Calculated properties

bare W(110) surface versus an amorphous Si3N4 surface with 4.3 NH2 per nm² and 4.3 NH per nm², initial uptake of HfCl4 after the inhibitor 2,2,6,6-tetramethyl-3,5-heptanedione (enol) (100 Pa; a full layer wherever it stays), under 10 Pa of precursor by transition-state theory on optB88-vdW//r2SCAN+rVV10 (no better than guessing on published processes) (remark: r2SCAN+rVV10 missed its lab check on sticking probabilities; first steps on ideal surfaces, not a film's selectivity; one patch of a glass that a learned potential made; the slab has a lower form; this approach missed its lab check on selectivity; uptake on Si3N4 may be too high; uptake on W(110) is rough) -> lg of the substrate-to-substrate uptake rate ratio, W(110) divided by Si3N4, T = 150 °C 24.6